Computed values

Formula  Space group  Theory  Electronic density of states near the Fermi level (within about 0.2 eV) [states/eV per atom]
LaYAl2  P4/mmm  DFT-LDA  0.475